1. Nb4Zn2C [Fd-3m], (311) surface: r2SCAN meta-GGA surface energy γ 2.37 J/m2
2. Sr2CaZr3O9 [P4/mmm]: G0W0 from r2SCAN computed E_g (G0W0) 5.58 eV